harmonic transition-state theory on r2SCAN+rVV10//rev-vdW-DF2 predicts that the dissociation of adsorbed CH<sub>3</sub> into adsorbed CH<sub>2</sub> and H on Rh(211) with 7.5 preadsorbed CH<sub>3</sub> per nm² (1.07 nm² cell) (remark: the same calculation in rev-vdW-DF2 missed its lab check on clean surfaces' barriers; the layer rearranges into a higher form than its reference, and a lower one may exist; the slab's lower magnetic state isn't used) has a lg(k<sub>fwd</sub>/s⁻¹) at 200 °C of 11.6, a lg(k<sub>fwd</sub>/s⁻¹) at 300 °C of 11.9 and a lg(k<sub>fwd</sub>/s⁻¹) at 400 °C of 12.1.
harmonic transition-state theory on optB88-vdW//rev-vdW-DF2 gives the reaction CCHCHCHCHC* → CCHCHCHCC* + H* on Ir(111) precovered with 3.9 N per nm² (1.03 nm² cell) (remark: the same calculation in rev-vdW-DF2 missed its lab check on clean surfaces' barriers; the layer rearranges into a higher form than its reference, and a lower one may exist) a lg(k<sub>fwd</sub>/s⁻¹) at 200 °C of -0.5, a lg(k<sub>fwd</sub>/s⁻¹) at 300 °C of 2.0 and a lg(k<sub>fwd</sub>/s⁻¹) at 400 °C of 3.9.